First-principles data

the HfNb$_{3}$CN$_{2}$ (100) surface (Imm2, No. 44) (11.0 Å thick film) was studied in N12, where its work function φ equals 2.9 eV.